crystal; symmetry; system; method; work function [eV]
Au6Sn2Bi; C2/c; (001) surface, 7.0 Å film; vdW-DF2; 4.54
NbMo3; R-3m; (0001) surface, 5.5 Å film; r2SCAN; 3.81
MoIr intermetallic; -; (110) slab, ≈10-Å-thick layer, film plane {100} in the underlying cubic frame, outermost Ir exchanged for Cu; HSE06; 3.90
scandium nickel silicide Sc2Ni3Si; P63/mmc; (10-10) facet, 4.3 Å thick; PBEsol; 3.56